{"formula": "wurtzite AlN", "sg": "P63mc", "case": "B on N's site, charge +4, B relaxed off the site, like an interstitial beside a vacancy, no free-carrier scattering, 1e20 defects/cm³, averaged over directions", "xc": "HSE06 (partly with r2SCAN force constants) + T-matrix and Boltzmann transport", "remark": "the same calculation in r2SCAN missed its lab check on dopants that give free carriers; the defect's scattering is probably a little low", "κ_L (300 K, boundary MFP 20 nm) [W m-1 K-1]": 21.4, "κ_L (300 K, boundary MFP 100 nm) [W m-1 K-1]": 37.9, "κ_L (300 K, boundary MFP 1000 nm) [W m-1 K-1]": 64.9}
{"formula": "short-circuited V/PbTiO3/V heterostructure (tetragonal P4mm film, all layers (001)-oriented)", "case": "16 cation planes thick, ending in TiO2 below and PbO above, bcc V strained to fit the film, abrupt single-domain model, at the top electrode", "xc": "spin-polarized r2SCAN+rVV10 on geometries relaxed without spin", "remark": "the same calculation in r2SCAN+rVV10 missed its lab check; the electrode is strained by up to 7.9%; carriers spilled into the film in r2SCAN+rVV10, so barriers and fields reflect a pinned band edge, not the interface; sensitive to the k-mesh; includes any change in the interface's bonding", "electron barrier with polarization pointing away from the electrode minus that with it pointing toward the electrode [eV]": -0.08}
{"formula": "isolated neutral Ta–Os diatomic system", "case": "lowest potential curve found, separated-atom asymptote set to zero", "xc": "scalar-relativistic PBE0", "remark": "not checked against measurements", "pair interaction energy at an interatomic distance of 0.45 Å [eV]": 7324.7, "pair interaction energy at an interatomic distance of 0.5 Å [eV]": 5146.4, "pair interaction energy at an interatomic distance of 0.6 Å [eV]": 2596.7, "pair interaction energy at an interatomic distance of 0.7 Å [eV]": 1400.7, "pair interaction energy at an interatomic distance of 0.8 Å [eV]": 789.9, "pair interaction energy at an interatomic distance of 0.9 Å [eV]": 456.4}
{"formula": "isolated Cu adatom on Cu(111) with 0.25 ML of Si substituted into the surface layer", "xc": "RPBE", "remark": "the same calculation in r2SCAN+rVV10 missed its lab check on metal adatoms; the added element's arrangement is assumed", "ΔE_ads from the free atom (negative = exothermic) [eV]": -2.310}
{"formula": "van der Waals stack of two oppositely oriented SnS2 monolayers in the AbC AcB arrangement", "case": "4 GPa pressure applied perpendicular to the layers, first letter is the lowest site, anion sites in capitals", "xc": "rev-vdW-DF2", "remark": "not checked against measurements", "out-of-plane potential difference (top minus bottom, in vacuum) [mV]": 61.2, "rigid-layer shear mode frequency [cm⁻¹]": 34.8, "interlayer breathing mode of rigid layers [cm⁻¹]": 56.1, "ΔV (electrostatic potential averaged over atomic sites, top layer − bottom layer) [mV]": 61.0}
{"formula": "ordered Hf0.5Zr0.5O2", "sg": "Pc, #7", "case": "K(i) diffusion, an ordered alloy, path: the lowest for long-range travel along one line, charge +1", "xc": "DFT (r2SCAN)", "remark": "a rival form or path lies close; not checked against measurements", "migration barrier at a hydrostatic volumetric strain of -1.5% [eV]": 1.685, "migration barrier at a hydrostatic volumetric strain of +1.5% [eV]": 1.615, "diffusion barrier at -2% equibiaxial strain in the (001) plane [eV]": 1.517, "diffusion barrier at +2% equibiaxial strain in the (001) plane [eV]": 1.849, "hopping barrier at ε = -1% under uniaxial stress σ ∥ [100] [eV]": 1.599, "hopping barrier at ε = +1% under uniaxial stress σ ∥ [100] [eV]": 1.706}
{"formula": "the reaction CHCC* → CH* + C2* on Al-terminated RuAl(100)", "xc": "RPBE//rev-vdW-DF2", "forward barrier E_a,fwd, referenced to the adsorbed reactant [eV]": 2.18}
{"formula": "Si2 Ti1", "sg": "Cmcm, #63", "case": "0.2 at.% Si-rich", "xc": "PBEsol + dilute-defect thermodynamics", "remark": "the same calculation in r2SCAN missed its lab check on diffusion in compounds", "effective diffusion activation energy, Si vacancy mechanism, c direction, 300 °C, including vacancy formation and migration [eV]": 1.85, "Q_eff (Si interstitial, ∥ c, 300 °C), formation plus migration [eV]": 4.77}
{"formula": "pristine Ru(0001)", "case": "ordered monolayer of the carboxylic acid C5H10O2 (R-COOH → RCOO* + ½ H2, R = butyl)", "xc": "r2SCAN+rVV10 on rev-vdW-DF2 geometries", "remark": "not checked against measurements; a small difference, which magnifies errors", "reaction energy ΔE_r per molecule inserted into the monolayer (from 3.97 to 4.54 molecules/nm², negative if downhill) [eV]": -3.1, "reaction energy ΔE_r per molecule inserted into the monolayer (from 4.54 to 5.29 molecules/nm², negative if downhill) [eV]": -0.8}
{"formula": "single Y atom on S-deficient freestanding monolayer 1T-SnS2, one S atom removed from the top surface", "xc": "RPBE on r2SCAN+rVV10 geometries", "remark": "not checked against measurements", "out-of-plane migration barrier through the layer, starting at the deepest site [eV]": 2.11}
{"formula": "gas-phase dissociative ionization e⁻ + HfCl(NMe2)3 → Hf(NMe2)3⁺ + Cl + 2 e⁻", "xc": "B2GP-PLYP-D3(BJ)//ωB97X-D3(BJ)", "remark": "not checked against measurements", "0 K thermochemical limit for the reaction [eV]": 10.89}
{"formula": "TiCl3 adsorbed on Si-terminated TiSi(210) (axes b < c < a)", "xc": "detailed balance with unit sticking on rev-vdW-DF2", "remark": "this method missed its lab check on binding energies", "log10 k_des (s⁻¹) at 200 °C": -15.2, "log10 k_des (s⁻¹) at 300 °C": -9.4, "log10 k_des (s⁻¹) at 400 °C": -5.4}